DFT results

| crystal | symmetry | system | method | remark | E_f [eV/atom] | experiment |
|---|---|---|---|---|---|---|
| AuCaAs | P63/mmc, hexagonal | - | DFT (PBE) | doubtful: it includes the strain energy of another functional's geometry | -0.9 | - |
| Pb3Zr2SnO9 | P4mm | - | DFT (PBEsol) | - | -2.2 | - |
| Al2Ga2PAs3 | Cm, monoclinic | - | PET-OMat-S (machine-learned potential) | - | -0.4 | - |
| Nb6CN2 | P-3m1 | - | DFT (r2SCAN) | - | -0.9 | - |
| EuGe2-type CaSi2 | P-3m1 | - | RPBE | - | -0.3 | CaSi2 (C12, R-3m): formation enthalpy -151 kJ/mol (298 K) |
| AlScY2N4 | R3m, rhombohedral | R3m order with 10% unlike pairs | PET-OMat-S+D3(BJ) (machine-learned potential) | - | -1.7 | - |
| Sn2InN | P63/mmc, hexagonal | - | DFT (r2SCAN) | doubtful: it includes the strain energy of another functional's geometry | 0.3 | - |
| CdMg3O4 | Pm-3m, cubic | - | revPBE | - | -2.2 | - |
| strontium hafnium selenide (SrHfSe3) | P4mm, tetragonal | - | SevenNet-l3i5+D3(BJ) (machine-learned potential) | - | -1.5 | - |
| Ga2InAlO6 | R3, rhombohedral | - | DFT (r2SCAN) | doubtful: it includes the strain energy of another functional's geometry | -2.3 | - |
| Si4GeSn3 | Cm, monoclinic | - | SevenNet-0 (machine-learned potential) | doubtful: it relaxed to a cell whose proportions differ from the given one's by over 8% | 0.1 | - |
| V2Ti4HfN7 | R3m, rhombohedral | - | DFT (PBE) | - | -1.5 | - |